First-principles data

Formula, Symmetry, Case, Functional, Calculated bandgap energy [eV]
Pb3Sn2Se5, R-3m, "(11-20) surface, 6.4 Å film", HSE12, 0.30
ScInS3, P21/m, "sheet, 1 layer", HSEsol, 2.90